Computed values

* (2×1)-reconstructed Si(100) carrying one H on every dimer atom, etch step Cl2(g) → Cl (on a further Si) + Cl (on the site's own Si and its neighbour Si), with the surface's Si-Si parted (the first reaction of Cl2 near the Si-H end group's bond of (*Si)2(*SiH)SiH), 1.18 nm² cell: HSE06-D3(BJ)//r2SCAN+rVV10 (remark: r2SCAN+rVV10 missed its lab check on barriers; another bond may react more easily) reaction barrier with respect to the adsorbed reactant 0.56 eV, energy of the transition state relative to the isolated reactants 0.27 eV, reverse activation barrier, E_a,rev 1.84 eV, overall barrier (largest rise from any state to a later one) 0.56 eV
* the gas-phase dissociation MoMeCl2⁻ → MoCl2⁻ + CH3: ωB97M-V//ωB97X-D3(BJ) (remark: not checked against measurements) dissociation energy at 0 K 2.22 eV
* interstitial F at the coincidence interface of C54 TiSi2(001) with Ru(0001), one solute atom per 0.79 nm², matched at 1:3 surface cells, rotated by 29.9°, Ru strained by 2% and 1.4%, with a the shortest axis and c the longest: PBEsol (remark: not checked against measurements; an idealized interface, with no sites tried inside the Ru) ground-state-site segregation energy from an interstitial site in bulk TiSi2 (negative if energetically favourable) -0.48 eV
* Re-for-W substitution in a freestanding monolayer of WSi2N4: r2SCAN+rVV10+SOC (remark: depends on the cell's size; such values missed their lab check) (+1/0) thermodynamic transition level above the valence band edge 1.62 eV, (+1/0) thermodynamic transition level below the conduction band edge 0.61 eV, ε(+1/0) − E_vac -3.60 eV
* Hf0.5Zr0.5O2:Gd (6.25 cat%) in the monoclinic P21/c phase with compensating V_O on 1.56% of sites, stress-free, one quasi-random Hf15Zr15Gd2O63 cell: PBEsol ⟨ε^S⟩, static relative permittivity 19.1, smallest principal component of the clamped static dielectric tensor 16.2, second-largest principal static permittivity at constant strain 19.7, highest principal static relative permittivity at constant strain 21.5
* aqueous cleavage of the Ge-H bond of GeH(GeH3)2-H (a cluster model of germanium) by HF with acetic acid, 3 further explicit waters, etchant at 1 mol/L, its parts already together, direct path with no adduct: PBE0-D3(BJ)/SMD//B3LYP-D4 (remark: this method missed its lab check) ΔG of the reactant complex vs. separated reactants (25 °C) 20.0 kJ mol⁻¹, free energy barrier measured from the isolated reactants at 25 °C for forming Ge–F and breaking Ge–H with 5 H transfers 130.2 kJ mol⁻¹, relative free energy of the product complex (PC) at 25 °C, with the sum of the isolated reactants set to zero 31.0 kJ mol⁻¹
* InGaZnO4 in P2/m, iridium dopant on a gallium site, Ga and Zn ordered in rows, charge +3, spin 1/2, about Cs symmetry, nucleus: Zn with 4 O at 1.92 to 2.22 Å, 3.46 Å from the atom with the most spin, mean of 2 alike: r2SCAN on HSE06 geometries C_Q(⁶⁷Zn) 36.6 MHz, ∫(ρ↑ − ρ↓) dV over the atom's Voronoi cell 0.000 electrons
* HCOO on Ru(10-11): rev-vdW-DF2 (remark: this method missed its lab check) ΔE_form with H2O, CH4 and H2 gases as the energy reference 0.52 eV
* one added water molecule (whole or as two hydroxyls) in amorphous In-Ga-Zn oxide (In:Ga:Zn = 10:1:1), at a site beside a void where it rests at charge 0 as two hydroxyls, with O bonded to In at 2.15 Å, In at 2.17 Å, and O bonded to In at 2.22 Å, In at 2.23 Å, In at 2.25 Å, Fermi level at the conduction band minimum, against water vapour: r2SCAN (remark: a learned potential made the glass; not checked against measurements, and a related check on crystals missed; without dispersion; one site in one model) E_f (q = 0) -1.63 eV
* neutral Ba atom interacting with a neutral Ir atom in vacuum, lowest electronic state found: scalar-relativistic r2SCAN excitation energy from the lowest to the next electron configuration found at 0.4 Å 0.03 eV, excitation energy from the lowest to the next electron configuration found at 0.45 Å 0.51 eV, excitation energy from the lowest to the next electron configuration found at 0.5 Å 0.70 eV, excitation energy from the lowest to the next electron configuration found at 0.6 Å 0.63 eV, excitation energy from the lowest to the next electron configuration found at 0.7 Å 0.83 eV, excitation energy from the lowest to the next electron configuration found at 0.8 Å 0.24 eV
* O vacancy with added S near the amorphous SiO2/amorphous InGaZnO4 interface (model 2), 1.3 Å into the amorphous InGaZnO4 from interface 2: HISS (remark: one site in one model; not checked against measurements) binding energy of S relative to a free S atom (positive if bound), charge state 0 before and after binding 4.42 eV, energy required to remove the S atom to a free atom, with the Fermi level at the CBM of amorphous InGaZnO4 4.42 eV
* the gas-phase dissociative ionization e⁻ + Mo(CO)3 → Mo(CO)2⁺ + CO + 2 e⁻: CCSD(T)//ωB97X-D3(BJ) (remark: not checked against measurements; a large triples correction) E_th (thermochemical, 0 K) 9.37 eV
* gas-phase reaction B(iBu)Cl2 → BHCl2 + Me2C=CH2: ωB97M-V//PBE0-D3(BJ) (remark: not checked against measurements) reaction enthalpy change, ΔH_rxn (298 K) 126.3 kJ mol⁻¹, Gibbs energy change on reaction at 298 K and 1 bar 78 kJ mol⁻¹, Gibbs energy change on reaction at 500 K and 1 bar 44 kJ mol⁻¹, Gibbs energy change on reaction at 700 K and 1 bar 10 kJ mol⁻¹
* Lu3Ir3Ga8 in Immm, r2SCAN structure, axes a < b < c: r2SCAN+SOC + Boltzmann transport with a constant mean free path (remark: the same calculation in r2SCAN missed its lab check; the mean Hall coefficient's sign depends on the scattering that is assumed; so anisotropic that a polycrystal's value can lie far from the mean) Hall carrier density at 295 K from the absolute value of the average Hall coefficient 7.24 ×10²² cm⁻³, Hall-effect mobility at 295 K per nm of carrier mean free path 0.364 cm² V⁻¹ s⁻¹
* gas-phase dissociative ionization e⁻ + ZrCl4(thf) → ZrCl4⁺ + THF + 2 e⁻, thf: tetrahydrofuran: ωB97M-V//ωB97X-D3(BJ) (remark: not checked against measurements) E_th (thermochemical, 0 K) 12.27 eV
* HfO2:Ca (6.25 cat%) in the monoclinic P21/c phase with compensating V_O on 3.12% of sites, clamped to the polar phase's (001) plane at 0% biaxial strain, in its own lowest orientation, one quasi-random Hf30Ca2O62 cell: PBEsol (remark: not checked against measurements) ⟨ε^S⟩, static relative permittivity 17.7, strain-clamped static relative permittivity normal to the film, longest cell axis out of plane and unique twofold axis in plane 15.4, tr(ε_∞)/3 4.84, smallest principal component of the clamped static dielectric tensor 15.0, second-largest principal static permittivity at constant strain 18.9, highest principal static relative permittivity at constant strain 19.3